First-principles data

Compound, Space group, System, Functional, Result
RbCu2Sb2, "C2/m, no. 12", -, r²SCAN+rVV10, formation energy -0.21 eV per atom
trirutile Cr2WO6, -, -, r²SCAN+rVV10, bulk modulus 239 GPa
Mg3ZnSe4, "P-43m, no. 215", -, r²SCAN+rVV10, surface energy of the lowest termination of (001) 0.639 J/m²
BaAu11Ga, C2/m, -, r2SCAN, density 15.44 g/cm³; energy above competing phases 19 meV/atom; cohesive energy 3.50 eV/atom; states at Fermi level 0.26 per eV per atom
bcc SF6, "Im-3m, no. 229", -, HSE06, calculated band gap 8.58 eV
CdIn2F4, I4/mmm, (001) surface, r²SCAN+rVV10, semilocal electron affinity 3.71 eV; semilocal ionisation energy 4.61 eV
La2Pt6Sn, "R-3m, no. 166", NSP calculation, r2SCAN, density 14.55 g/cm³; cohesive energy 5.95 eV/atom; states at Fermi level 0.494 per eV per atom
MnAl2, I4/mmm, -, PBEsol, shear modulus 89 GPa; Young's modulus 222 GPa
Fe5In2Si, I4/mmm, -, r2SCAN, formation energy 0.10 eV per atom
Ca2HgN2, "I4/mmm, no. 139", -, r2SCAN, magnetic moment 0.00 μB per atom
Nowotny–Juza LiZnP, -, -, r²SCANh, magnetic moment 0.00 μB per atom
KZn4P3, "R-3m, no. 166", -, DD-r²SCANH with spin-orbit coupling, calculated band gap 1.28 eV